DFT (PBE) predicts that Ga4TeSeS2 (Fmm2) (under uniaxial strain of -1.5% in the [001] direction) (remark: doubtful: the gap is so narrow that the bands may be crossed or inverted) has a theoretical band gap of 0.06 eV. GW (G0W0 from PBEsol) gives zinc blende BeSe (under uniaxial strain of +2% in the [110] direction) a theoretical band gap of 3.51 eV. Experiment gives unstrained BeSe (adamantine, F-43m) a band gap of 4.3 eV (300 K). HSE06 hybrid DFT predicts that In4Se3S (R3m) (-0.8% (0001) biaxial strain) has a theoretical band gap of 0.92 eV. DFT (PBE) gives HgTe (F-43m) (-0.8% uniaxial strain along [110]) a theoretical band gap of 0.00 eV. As measured, unstrained HgTe (F-43m) has a band gap of 0.0 eV (300 K). mBJ predicts that Cd4S3Te (Cm) has a theoretical band gap of 1.73 eV. GLLB-SC gives cubic diamond (C) (+0.5% (001) biaxial strain) a theoretical band gap of 5.11 eV. When unstrained C (diamond, Fd-3m) is measured, the band gap is 5.5 eV (298 K). DFT (PBEsol) predicts that 2H-SiGe (-1.2% (11-20) biaxial strain) (remark: doubtful: the gap is so narrow that the bands may be crossed or inverted) has a theoretical band gap of 0.06 eV. Measurements on Si0.5Ge0.5 (alloy, amorphous) find an optical gap of 1.43 eV (film, hydrogenated a-Si,Ge:H, about 50 at.% Ge, magnetron sputtered, Tauc plot). r2SCAN meta-GGA predicts that Ge2SbGaTe5 (P3m1) (-1.2% uniaxial strain along [0001]) has a theoretical band gap of 0.00 eV.